At the r2SCAN+U level, monoclinic SrFeF5 in No. 15 shows a magnetic transition temperature (MFA) of 146 K, a TCW of -151 K, a magnon bandwidth W of 15 meV and a maximum magnon velocity of 9.0 km/s. At the r2SCAN level, orthorhombic Hf4Ru3Pd in No. 47 shows an absorption cross section per unit volume of a small sphere in water from 400 to 700 nm of 14 μm²/μm³ and an absorption cross section per unit volume of a small sphere in water from 700 to 1350 nm of 6.3 μm²/μm³. According to r2SCAN, Mn2Ni3Ir3 in Pmmm has an average Bader volume per Mn atom of 9.3 Å³, an average Bader volume per Ni atom of 10.7 Å³ and an average Bader volume per Ir atom of 16.6 Å³. According to r2SCAN+U, Na4CoRh3O8 in R-3m has a nearest-neighbour Co–O distance of 1.97 Å, a nearest-neighbour Rh–O distance of 2.05 Å and a nearest-neighbour Na–O distance of 2.33 Å. At the r2SCAN level, cubic ScHfPtCu in No. 216 shows a R at λ = 450 nm of 27 %, a R at λ = 550 nm of 32 %, a R at λ = 633 nm of 52 % and a R at λ = 650 nm of 55 %. At the r2SCAN level, tetragonal RuRhPdPt in No. 99 shows a CIELAB lightness L* of 91, an a* value of 0.00, a CIELAB yellow-blue coordinate b* of 2 and a chroma in the CIE L*a*b* colour space of 2. At the r2SCAN level, rhombohedral LiFe6Ge5 in No. 166 shows a R at λ = 450 nm of 49 %, a R at λ = 550 nm of 52 %, a R at λ = 633 nm of 53 % and a R at λ = 650 nm of 53 %. According to r2SCAN, hexagonal MgNiP in No. 189 has a CIELAB lightness L* of 68, an a* value of -8, a CIELAB yellow-blue coordinate b* of -4 and a chroma in the CIE L*a*b* colour space of 9.